- ScHTe in P-6m2: HSE06 computed E_gap 1.16 eV
- Cu3Lu3Sb4 in I-43d, temperature: 600, bands: hse06, carriers: holes, doping: 19: strained cells' stresses (r2SCAN+rVV10) longitudinal elastic stiffness given to AMSET 167 GPa
- ScBiTeO6 in P2_12_12_1, temperature: 300: r2SCAN phonon thermal conductivity along the c axis at 300 K from r2SCAN Boltzmann transport calculations 2.29 W/(m K)
- Hf3LiS6 in P-3m1: r2SCAN+rVV10 atomic volume 20.2 A^3/atom
- antimony arsenide in Pnma: r2SCAN+rVV10 compression modulus 29 GPa
- YLu3O6 in Ia-3: MPB, on r2SCAN with the gap of HSE06 shortest wavelength with anomalous dispersion in a waveguide 561 nm
- BaGeSi in Pmn2_1: r2SCAN atomic volume 30.1 A^3/atom
- (ClF2)(PF6) in Pcca, (011) surface: r2SCAN+rVV10 surface energy σ 0.18 J m⁻²
- TiNb3O6 in R-3: HSE06 (remark: without LO-TO splitting) highest Γ-point phonon frequency 767 cm⁻¹
- Mg3Cr2Si3O12 in Ia-3d: r2SCAN+U shear modulus of elasticity 69 GPa, elastic modulus 181 GPa
- Ba2Mg(BO3)2 in R-3m: r2SCAN0 (remark: without LO-TO splitting) highest Γ-point phonon frequency 1269 cm⁻¹
- TiScCuBSe2 in P3m1: r2SCAN density 5.24 g cm⁻³, energy above the convex hull of competing phases 566 meV/atom, cohesive energy per atom 4.72 eV atom⁻¹, DOS at E_F 0.41 per eV per atom
- Zn6AgCu6 in I4/mmm: r2SCAN formation energy -0.09 eV atom⁻¹
- Al17Ga3Mo4 in P321, spin-orbit: if heavy: r2SCAN 300 K resistivity of 8-nm-wide square nanowires from r2SCAN, corrected for spin-orbit interaction where applicable 36.7 μΩ cm
- Sc4BiO5 in I-4m2, (105) surface plane: r2SCAN surface energy σ 0.80 J m⁻²
- Ga6WTa9C2 in P312: r2SCAN shear modulus of elasticity 134 GPa, elastic modulus 333 GPa